Crystal, Symmetry, Case, Theory, Result
BaGe₂P₂, P4₂mc, "point defect V_P, at the chemical potential limit most favorable to the defect", r²SCAN with HSE06 band edges, "E_f(q = +3, EF = E_VBM) 1.44 eV; E_f(q = +1, EF = E_VBM) 0.79 eV; E_f(q = 0, EF = E_VBM) 1.34 eV"
CuNaS₃Ti, Pnma, point defect Nb_Ti, r²SCAN with HSE06 band edges, zero-phonon line for hole capture in charge state 0 0.54 eV; Franck–Condon relaxation energy on hole trapping by the 0 charge state 0.21 eV; emission peak energy for radiative hole capture in charge state 0 0.33 eV; emission bandwidth at 300 K for hole capture by a center of charge 0 0.24 eV
cuspidine (Ca₄F₂O₇Si₂), -, "point defect S_F, 4e site (0.43, 0.51, 0.6)", r²SCAN with HSE06 band edges, (-/0) CTL above the VBM 2.24 eV; (-/0) CTL below the CBM 4.21 eV
F₄MnSr(0 0 1), I4₁/a, "terminated by 2 F, with SrMn beneath", r²SCAN+U, μ_loc (topmost Mn atoms) 4.08 μB